crystal	system	theory	remark	result
dissociation of adsorbed CH3CH2OH to adsorbed CH3CH2O and H on Ru(0001) with 2.5 preadsorbed acetylacetonate ligands per nm²	1.59 nm² cell, acac: acetylacetonate	r2SCAN+rVV10//rev-vdW-DF2	the same calculation in rev-vdW-DF2 missed its lab check on clean surfaces' barriers; an adsorbed state may be short-lived; the barrier may be too high, as the path starts above the reactants' lowest state	reverse activation barrier from the separately adsorbed products 1.21 eV
dissociation of adsorbed Si2H6 into adsorbed SiH3SiH2 and H on the I-covered, Si-terminated Mo3Si(110) surface (5.9 I nm⁻²)	surface cell area 1.35 nm²	RPBE//rev-vdW-DF2	getting through the layer probably has a higher barrier	reverse activation barrier from the separately adsorbed products 0.29 eV; Ea,app (from the gas-phase reactant) 1.34 eV
reaction Si3H8* → SiH3SiH2* + SiH3* on Si-terminated tetragonal MoSi2(112) precovered with 3.6 (Cp) per nm²	surface cell area 1.65 nm²	rev-vdW-DF2	this method missed its lab check on clean surfaces' barriers; the layer rearranges into a higher form than its reference, and a lower one may exist; the barrier may be too high, as the path starts above the reactants' lowest state; the search may have missed a lower arrangement of the layer	reverse activation barrier from the separately adsorbed products 1.53 eV